First-principles data

| formula | space group | system | functional | result |
|---|---|---|---|---|
| NbMoTe₄ | - | two-dimensional structure | DFT (PBE) | minimum optical phonon frequency ω_min at the Γ point (imaginary modes negative) 69.79 cm^-1 |
| HfZr3Ti2N6 | Cm | +0.5% biaxial strain in the (001) plane | DFT (PBEsol) | V/N 11.0 Å³ per atom |